Relaxed structures from a DFT study of the reaction HF* → F* + H* on Si-terminated Mo3Si(110) precovered with 8.9 F per nm²

They can include metastable forms and reference structures, such as a clean host or a free molecule. Learned potentials proposed many of the starting structures, and made any amorphous part.

A slab (F12Mo48Si24), relaxed in rev-vdW-DF2 with the first 32 atoms held:
84
Lattice="11.9807 0 0 -3.9936 11.2955 0 0 0 22.5" pbc="T T F"
Si 5.99 0 6
Si 9.984 1.412 6
Si 1.997 2.824 6
Si 5.99 4.236 6
Si -1.997 5.648 6
Si 1.997 7.06 6
Si 5.99 8.472 6
Si -1.997 9.884 6
Mo 0.499 0.706 6.865
Mo 3.494 0.706 6.865
Mo -0.499 3.53 6.865
Mo 8.486 3.53 6.865
Mo 4.493 6.354 6.865
Mo 7.488 6.354 6.865
Mo 0.499 9.178 6.865
Mo 3.494 9.178 6.865
Mo 7.987 0.706 7.729
Mo 5.99 2.118 7.729
Mo 3.994 3.53 7.729
Mo 1.997 4.942 7.729
Mo 0 6.354 7.729
Mo -1.997 7.766 7.729
Mo 7.987 9.178 7.729
Mo 5.99 10.589 7.729
Mo 1.498 2.118 8.594
Mo 10.483 2.118 8.594
Mo 6.489 4.942 8.594
Mo 9.485 4.942 8.594
Mo 2.496 7.766 8.594
Mo 5.491 7.766 8.594
Mo -1.498 10.589 8.594
Mo 1.498 10.589 8.594
Si 0.004 0.009 9.421
Si 4.005 1.431 9.422
Si 7.989 2.849 9.45
Si 0.015 4.26 9.414
Si 8.006 7.054 9.431
Si 0.026 8.463 9.448
Si 3.994 9.887 9.419
Si 3.988 5.661 9.453
Mo 9.432 0.665 10.308
Mo 6.543 0.779 10.297
Mo 2.543 3.596 10.32
Mo -1.451 6.423 10.309
Mo -2.528 9.122 10.31
Mo 6.548 9.264 10.306
Mo 5.463 3.505 10.414
Mo 1.517 6.315 10.529
Mo 1.998 0.709 11.108
Mo -0.006 2.115 11.109
Mo 9.993 3.541 11.134
Mo 6.018 6.458 11.089
Mo 4.057 7.83 11.094
Mo 2.035 9.224 11.088
Mo 0.028 10.615 11.122
Mo 7.971 4.966 11.173
Mo 4.399 2.002 12.016
Mo 7.591 2.124 12.014
Mo 3.666 4.906 12.004
Mo 8.462 7.777 12.045
Mo -0.571 7.901 12
Mo 4.473 10.563 12.021
Mo 7.534 10.654 12
Mo 0.361 4.719 12.088
Si 9.983 1.383 12.836
Si 1.952 2.725 12.787
Si 9.95 5.684 12.801
Si 6.013 8.546 12.828
Si -2.019 9.919 12.838
Si 2.035 11.279 12.801
Si 1.786 6.838 13.035
Si 6.778 4.612 13.37
F 5.106 4.279 13.651
F 3.213 6.518 13.813
F 1.056 8.007 13.935
F 7.235 3.135 14.046
F 0.988 5.573 13.971
F 10.308 1.702 14.392
F 1.909 2.555 14.401
F 9.867 5.4 14.398
F 5.77 8.279 14.409
F -1.816 10.3 14.4
F 1.829 11.103 14.404
F 6.994 5.588 14.614
